crystal & symmetry & case & functional & remark & result \\
\hline
ThMn$_{12}$ & I4/mmm & Mo substitutional on Mn (14-fold site), 1 out of 24 & optPBE-vdW & doubtful & density of states within about 0.4 eV of the Fermi energy 1.429 states/eV per atom; spin polarization P close to the Fermi level -3.68 %; total spin magnetic moment of the cell 4.436 μB; max. atomic spin moment m$_{s}$ 1.191 μB \\
radium telluride (RaTe) & Fm$\bar{3}$m & (0 0 1)-oriented surface, slab thickness = 10.7 Å & SCAN+rVV10 & - & electron affinity χ 2.22 eV \\
L21 VNi$_{2}$Ga & - & (1 1 0)-oriented surface, slab thickness = 8.1 Å & r2SCAN meta-GGA & - & mean nearest-neighbour distance 2.394 Å; vertical distance between the film's topmost and bottommost nuclei 6.285 Å; separation of the closest pair of atoms 2.367 Å \\
Y3ScIn4 & - & (110) film, about 10 Å thick, with Zn for the outermost In & HSE06 hybrid DFT & - & density of states within about 0.2 eV of the Fermi energy 0.822 states/eV per atom \\
Ba$_{2}$HfOS$_{3}$ & Immm & (0 1 0)-oriented surface, slab thickness = 5.0 Å & HSEsol & - & electron affinity χ 1.75 eV \\
SrCaIr$_{2}$Si$_{2}$ & P4mm & neutral Ca-on-Sr antisite defect, 24-atom supercell, referenced to the pure elements & HSE06 hybrid DFT & doubtful: it includes the strain energy of another functional's geometry & formation energy -0.05 eV \\
Y$_{2}$Ge$_{2}$Bi & P4/mbm & Cd substitutional on Bi, 1 out of 6 & DFT-LDA & - & density of states within about 0.4 eV of the Fermi energy 0.489 states/eV per atom \\
W2IrPt & P4/mmm & neutral B interstitial, 36-atom cell & r2SCAN meta-GGA & - & density of states within about 0.4 eV of the Fermi energy 0.581 states/eV per atom \\